DFT-r2SCAN predicts that potassium hexafluorogermanate (space group P6₃mc) has a root mean square atomic displacement (K, ∥ c, 298 K) of 0.147 angstrom, a √⟨u_⊥c²⟩ of K at 298 K of 0.137 angstrom, a root mean square atomic displacement (Ge, ∥ c, 298 K) of 0.113 angstrom, a √⟨u_⊥c²⟩ of Ge at 298 K of 0.107 angstrom, a root mean square atomic displacement (F, ∥ c, 298 K) of 0.156 angstrom and a √⟨u_⊥c²⟩ of F at 298 K of 0.151 angstrom.
HSE06 with spin–orbit coupling gives holes in the valence band of Cu₃TaSe₃S (space group R3m) a highest power factor normalised by the relaxation time at 300 K with a Seebeck coefficient of magnitude no less than 100 microvolts per K of 11 ×10¹⁰ W/(m K² s).
PBEsol+U gives In₂VO₅ (space group Pna2₁) a maximum e33 over all directions of 0.19 C/m2, an effective d33 along the optimum direction of 0.5 pC/N, a highest shear-mode piezoelectric charge coefficient of 2.1 pC/N, a magnitude of dh of 1.3 pC/N, an effective g33 along the optimum direction of 2.6 mV m/N and a (k_t²)_max of 0.1 %.
DFT-r2SCAN predicts that ordered Cd₀.₅Zn₀.₅GeAs₂ (space group I4̄) has an εs of 16.6.
DFT-r2SCAN predicts that BaMg₃GeN₄ (space group Cm) (at T = 600 K) has a cutoff frequency for 50% of the phonon heat transport in 100 nm grains of 100 cm⁻¹ and a cutoff frequency for 90% of the phonon heat transport in 100 nm grains of 366 cm⁻¹.
r2SCAN+U predicts that FeB2O4 (space group P-1) has a F_vib including zero-point energy at 50 K of 111 meV atom⁻¹, a F_vib including zero-point energy at 100 K of 111 meV atom⁻¹, a F_vib including zero-point energy at 200 K of 107 meV atom⁻¹, a F_vib including zero-point energy at 298 K of 98 meV atom⁻¹, a F_vib including zero-point energy at 600 K of 44 meV atom⁻¹ and a F_vib including zero-point energy at 1000 K of -76 meV atom⁻¹.
DFT-r2SCAN gives BiAlF₆ (space group R3̄) a highest polar longitudinal optical phonon frequency of 692 cm⁻¹.
r2SCAN and HSE06 predicts that Cu2MnTiS4 (space group I-42m) has a maximum e33 over all directions of 0.10 C/m2, an effective d33 along the optimum direction of 1.7 pC/N, a highest shear-mode piezoelectric charge coefficient of 7.0 pC/N, a magnitude of dh of 0.0 pC/N, an effective g33 along the optimum direction of 17.9 mV m/N and a (k_t²)_max of 0.1 %.